Computed values

Within hybrid DFT (HSE06), a substitutional Rh impurity (RhSi) in diamond cubic Si in Fd-3m (charge 0, spin 1/2, about C3v symmetry, nucleus: Si with 4 Si at 2.35 to 2.36 Å, 7.79 Å from the atom with the most spin, mean of 3 alike) (remark: sensitive to the k-mesh; the isotropic part lacks core polarization) is found to have an A_iso(²⁹Si) of -11.8 MHz and an anisotropic part b of the silicon-29 hyperfine interaction (where A∥ = a + 2b) of -1.83 MHz.